Calculated properties

According to HSE06 on r2SCAN geometries, a Zn atom (neighbours O at 1.86, 1.97, 2.01 and 2.06 Å; H at 1.85 Å; nearest metal Zn at 2.81 Å; 1.85 Å from the defect) at interstitial H (charge 0; as H on metal; nearest metals Zn at 1.9 Å, In at 2.7 Å, Ga at 2.9 Å, Ga at 3.2 Å and In at 3.2 Å) in a-InGaZnO4 (remark: a learned potential made the glass; the structure isn't a minimum in HSE06; this form is never the stable one in HSE06) has an integrated s spin density within the atom's PAW sphere of -0.012 electrons, a p spin population ρp inside the atom's PAW sphere of 0.003 electrons and a d-orbital spin population in the atom's PAW sphere of 0.054 electrons.